Formula & Case & Functional & Remark & VBM depth below vacuum [eV] \\
\hline
W$_2$MoS$_5$Se & two-dimensional structure & HSE06@PBE & doubtful & 6.0 \\